DFT results

| formula | space group | system | method | remark | result | experiment |
|---|---|---|---|---|---|---|
| Fe3Ni2 | P-3m1 | - | EAM (force field) | - | lowest zone-center optical phonon frequency (negative if imaginary) 125.0 cm⁻¹ | - |
| Sr2InBi5 | Cmmm | strained +6.75% in shear between [100] and [010] | r2SCAN | doubtful | DOS within ~0.2 eV of E_F 0.605 states/eV per atom; energy relative to the unstrained structure 11.08 meV atom⁻¹ | - |
| lead(II,IV) oxide | Pbam | -0.5% uniaxial deformation along [100] | PBEsol | - | hole eff. mass (directional harmonic avg.) 0.417 m₀; energy relative to the unstrained structure 0.077 meV atom⁻¹; uniaxial normal stress (compression negative) -0.297 GPa | - |
| CdHg3PbSe5 | Imm2 | - | r2SCAN | - | electron effective mass m* 0.12 m₀ | - |
| RbSbTe2 | R3m | - | PET-OMat-S (machine-learned potential) | - | G_VRH 12.09 GPa; polycrystalline Young's modulus (Hill) 31.13 GPa; C11 39.52 GPa; C12 15.89 GPa; C13 17.34 GPa; C33 39.89 GPa | - |
| BiAs2InSe2Te4 | Pm | +1.5% biaxial strain in the (001) plane | mTASK | - | calculated band gap E_g 0.53 eV | - |
| ordered Sr2Au2As0.5P0.5Bi | P3m1 | - | PBEsol | - | V/N 26.3 Å³/atom | - |
| Ga13C2 | R-3m | - | HSE06 | - | DOS within ~0.4 eV of E_F 0.260 states/eV per atom | - |
| La3NbO7 | Pnma | - | r2SCAN | - | static dielectric constant 31.9 | - |
| In4AlP3Bi2 | I-4m2 | - | MACE-MPA-0 (machine-learned potential) | - | ΔE_f -0.10 eV per atom | - |
| N-niobium(V) oxide | C2/m | (001)-plane biaxial strain: -1% | r2SCAN | - | electron effective mass m* 0.71 m₀ | Nb2O5 (α): electron mass = 4 m_e (oxygen-deficient, n-type, Seebeck effect) |
| cadmium(II) oxide | Fm-3m | (110)-plane biaxial strain: +1% | r²SCAN-L | - | DOS within ~0.2 eV of E_F 0.191 states/eV per atom; Fermi velocity averaged over the Fermi surface 1.964 10⁵ m/s; energy relative to the unstrained structure 1.547 meV atom⁻¹; direction-averaged in-plane stress σ_ip (positive for tension) 1.983 GPa | - |
| V2CoMg | F-43m | - | LDA | - | magnetization M 0.66 μ_B/atom | - |
| Ag2HfS2Se | C2/m | +1% uniaxial deformation along [010] | r2SCAN | doubtful | electron effective mass m* 2.47 m₀ | - |
| Pd6CoAl2 | Fmmm | - | vdW-DF-C09 | - | magnetization M 0.23 μ_B/atom | - |
| ZnN6 | C2 | - | TPSSh | - | calculated min. direct gap 4.498 eV; optical transition energy (median) 6.851 eV | - |